Simulation summary

## CdI2-type silicon(IV) sulfide, at p = 3 GPa
HSE06+D3(BJ) results
theoretical band gap E_g: 2.12 eV